At the DFT (r2SCAN) level, Ta$_{10}$Ge$_6$B [#162] shows an ε$_1$ at 633 nm of 2.9 and an ε$_2$ at 633 nm of 25.

At the DFT (r2SCAN) level, NiCu$_2$Al$_2$ [#15] shows an ε$_1$ at 633 nm of 0.70 and an ε$_2$ at 633 nm of 11.

According to DFT (r2SCAN), YRhSi2 [Cmcm] has an ε$_1$ at 633 nm of -0.93 and an ε$_2$ at 633 nm of 13.

At the DFT (r2SCAN) level, Sc$_3$RhAl$_3$Sn$_2$ [#189] shows an ε$_1$ at 633 nm of 4.4 and an ε$_2$ at 633 nm of 19.

At the DFT (r2SCAN) level, La4Ag3Au [P4/mmm] shows an ε$_1$ at 633 nm of -2.4 and an ε$_2$ at 633 nm of 14.

At the DFT (r2SCAN) level, Sc2Rh4GaAl [P4/mmm] shows an ε$_1$ at 633 nm of -4.0 and an ε$_2$ at 633 nm of 19.

At the DFT (r2SCAN) level, Sc4SnN3 [P63/mmc] shows an ε$_1$ at 633 nm of -2.6 and an ε$_2$ at 633 nm of 7.7.

At the DFT (r2SCAN) level, Ba$_4$NiGa$_3$ [#25] shows an ε$_1$ at 633 nm of 2.7 and an ε$_2$ at 633 nm of 15.